BaInCu2 in R3m was studied in DFT-HSE06, where its computed band gap equals 0.0 eV.